First-principles data

We ran rev-vdW-DF2 on SiH4* on hfac-precovered Ir(111) (1.9 hfac/nm²) (1.61 nm² cell, hfac: hexafluoroacetylacetonate) (remark: it may split as it lands) and found that its net Bader charge of the adsorbate is 0.03 e, its Δφ on adsorption is 0.02 eV and its highest harmonic vibrational frequency of the adsorbate is 2184 cm-1.
When SiH3N(CH3)2 adsorbed on Si-terminated Mo3Si(110) precovered with 3.7 PF3 per nm² (1.35 nm² cell) is calculated with rev-vdW-DF2 (remark: the layer rearranges into a higher form than its reference, and a lower one may exist), the net Bader charge of the adsorbate is -0.39 e, the Δφ on adsorption is -0.63 eV and the highest harmonic vibrational frequency of the adsorbate is 3086 cm-1.
We ran rev-vdW-DF2 on (CH3)2NNH2 adsorbed on Ru(0001) with a precoverage of 5.9 CH3 nm⁻² (slab cell with a surface area of 1.02 nm²) and found that its net Bader charge of the adsorbate is 0.08 e, its Δφ on adsorption is -0.48 eV and its highest harmonic vibrational frequency of the adsorbate is 3311 cm-1.
When HCOO* on Rh(111) with C5H5 preadsorbed at 1.3 nm⁻² (slab cell with a surface area of 1.57 nm²) is calculated with rev-vdW-DF2, the net Bader charge of the adsorbate is -0.57 e, the Δφ on adsorption is -0.08 eV and the highest harmonic vibrational frequency of the adsorbate is 2911 cm-1.
When AlH(CH3)2 adsorbed on Al/Ni-terminated NiAl(110) precovered with 1.2 iPr-amd per nm² (1.64 nm² cell, iPr-amd: N,N'-diisopropylacetamidinate) is calculated with rev-vdW-DF2, the net Bader charge of the adsorbate is 0.12 e, the Δφ on adsorption is 0.14 eV and the highest harmonic vibrational frequency of the adsorbate is 2991 cm-1.
We ran rev-vdW-DF2 on MoO2Br2 on Si-precovered Mo(321) (5.4 Si/nm²) (slab cell with a surface area of 1.11 nm²) (remark: it may split as it lands) and found that its net Bader charge of the adsorbate is -2.55 e, its Δφ on adsorption is 0.09 eV and its highest harmonic vibrational frequency of the adsorbate is 582 cm-1.